According to r2SCAN+rVV10 with dielectric-dependent hybrid r2SCAN band edges, InGaP₂(112) [zincblende (110)] grown on CuInS₂(110), coincidence cell 2 (remark: not checked against measurements) has a ΔE_v (InGaP₂ relative to CuInS₂) of 0.02 eV and a ΔE_c (InGaP₂ relative to CuInS₂) of 0.76 eV.
According to r2SCAN+rVV10 with dielectric-dependent hybrid r2SCAN band edges, F-43m ZnSe(110) on P-4m2 AlInP2(100) [zincblende (110)] (remark: not checked against measurements) has a ΔE_v (ZnSe relative to AlInP₂) of -0.52 eV and a ΔE_c (ZnSe relative to AlInP₂) of -0.14 eV.
According to r2SCAN+rVV10 with HSE06 band edges, tetragonal HfO₂(001) grown on Ca₂V₂O₇(101) has a ΔE_v (HfO₂ relative to Ca₂V₂O₇) of 0.21 eV and a ΔE_c (HfO₂ relative to Ca₂V₂O₇) of 2.01 eV.
According to r2SCAN+rVV10 with HSE06 band edges, Pnma GeSe(001) on I-42d AgAlTe2(101) has a ΔE_v (GeSe relative to AgAlTe₂) of 0.52 eV and a ΔE_c (GeSe relative to AgAlTe₂) of -0.11 eV.
At the r2SCAN+rVV10 with HSE06 band edges level, PtS₂(0001) grown on LaOBr(001) shows a ΔE_v (PtS₂ relative to LaOBr) of 1.85 eV and a ΔE_c (PtS₂ relative to LaOBr) of -1.97 eV.
According to r2SCAN+rVV10 with HSE06 band edges, F-43m InSb(110) on F-43m HfPdSn(110) has a ΔE_v (InSb relative to HfPdSn) of -0.19 eV and a ΔE_c (InSb relative to HfPdSn) of -0.68 eV.
According to r2SCAN+rVV10 with HSE06 band edges, BaPdS₂(110) grown on cubic CdS(110) has a ΔE_v (BaPdS₂ relative to CdS) of 0.80 eV and a ΔE_c (BaPdS₂ relative to CdS) of -0.10 eV.
According to r2SCAN+rVV10 with HSE06 band edges, BaMg₂P₂(0001) grown on Cu₂HgGeS₄(110) has a ΔE_v (BaMg₂P₂ relative to Cu₂HgGeS₄) of -0.03 eV and a ΔE_c (BaMg₂P₂ relative to Cu₂HgGeS₄) of 0.64 eV.
At the r2SCAN+rVV10 with HSE06 band edges level, LiZnN(110) grown on ZnTe(110) shows a ΔE_v (LiZnN relative to ZnTe) of -0.40 eV and a ΔE_c (LiZnN relative to ZnTe) of -0.53 eV.
According to r2SCAN+rVV10 with HSE06 band edges, CdSnP₂(110) grown on AlAs(110) (remark: not checked against measurements) has a ΔE_v (CdSnP₂ relative to AlAs) of 0.24 eV and a ΔE_c (CdSnP₂ relative to AlAs) of -0.54 eV.
According to r2SCAN+rVV10 with HSE06 band edges, I-42d CuAlTe2(110) on F-43m CdS(110) has a ΔE_v (CuAlTe₂ relative to CdS) of 1.48 eV and a ΔE_c (CuAlTe₂ relative to CdS) of 1.48 eV.
According to r2SCAN+rVV10 with HSE06 band edges, Fm-3m BaS(100) on P213 RuSi(100) has a ΔE_v (BaS relative to RuSi) of -1.70 eV and a ΔE_c (BaS relative to RuSi) of 0.67 eV.
At the r2SCAN+rVV10 with HSE06 band edges level, CdTe(110) grown on hexagonal CdSe(101̄0) shows a ΔE_v (CdTe relative to CdSe) of 0.46 eV and a ΔE_c (CdTe relative to CdSe) of 0.29 eV.
At the r2SCAN+rVV10 with HSE06 band edges level, BaAgSb(101̄0) grown on ZnF₂(100) shows a ΔE_v (BaAgSb relative to ZnF₂) of 6.07 eV and a ΔE_c (BaAgSb relative to ZnF₂) of 0.27 eV.
At the r2SCAN+rVV10 with dielectric-dependent hybrid r2SCAN band edges level, F-43m SiGe(110) on P-4m2 AlGaAs2(100) [zincblende (110)] (remark: not checked against measurements) shows a ΔE_v (SiGe relative to AlGaAs₂) of 0.71 eV and a ΔE_c (SiGe relative to AlGaAs₂) of -0.13 eV.
At the r2SCAN+rVV10 with HSE06 band edges level, NaAlF₄(010) grown on Ge₂ON₂(110) shows a ΔE_v (NaAlF₄ relative to Ge₂ON₂) of -3.12 eV and a ΔE_c (NaAlF₄ relative to Ge₂ON₂) of 1.72 eV.
At the r2SCAN+rVV10 with HSE06 band edges level, P4/nmm TmOI(001) on Pnma La2TiO5(100) (remark: 4f levels left out) shows a ΔE_v (TmOI relative to La₂TiO₅) of 0.31 eV and a ΔE_c (TmOI relative to La₂TiO₅) of -0.78 eV.
According to r2SCAN+rVV10 with HSE06 band edges, NaHoS₂(101̄4) grown on ZnSiAs₂(110) (remark: 4f levels left out) has a ΔE_v (NaHoS₂ relative to ZnSiAs₂) of -1.87 eV and a ΔE_c (NaHoS₂ relative to ZnSiAs₂) of -0.45 eV.
According to r2SCAN+rVV10 with HSE06 band edges, P63mc AlN(10-10) on P-1 Te3SeO8(001) has a ΔE_v (AlN relative to Te₃SeO₈) of 1.08 eV and a ΔE_c (AlN relative to Te₃SeO₈) of 2.81 eV.
According to r2SCAN+rVV10 with HSE06 band edges, K₃Bi(0001) grown on rhombohedral Al₂O₃(011̄2) has a ΔE_v (K₃Bi relative to Al₂O₃) of 4.59 eV and a ΔE_c (K₃Bi relative to Al₂O₃) of -3.44 eV.
At the r2SCAN+rVV10 with HSE06 band edges level, GdAlO₃(100) grown on CsF(110) (remark: 4f levels left out) shows a ΔE_v (GdAlO₃ relative to CsF) of 1.48 eV and a ΔE_c (GdAlO₃ relative to CsF) of 0.98 eV.
At the r2SCAN+rVV10 with HSE06 band edges level, MgBr₂(0001) grown on Na₄OI₂(001) shows a ΔE_v (MgBr₂ relative to Na₄OI₂) of -2.59 eV and a ΔE_c (MgBr₂ relative to Na₄OI₂) of -0.85 eV.
At the r2SCAN+rVV10 with HSE06 band edges level, I-4 Cu2ZnGeTe4(100) on C2/m Sb2AsS2(20-1) shows a ΔE_v (Cu₂ZnGeTe₄ relative to Sb₂AsS₂) of -0.24 eV and a ΔE_c (Cu₂ZnGeTe₄ relative to Sb₂AsS₂) of -0.46 eV.
At the r2SCAN+rVV10 with HSE06 band edges level, InAs(110) grown on SrNb₂O₆(010) shows a ΔE_v (InAs relative to SrNb₂O₆) of 3.18 eV and a ΔE_c (InAs relative to SrNb₂O₆) of -1.04 eV.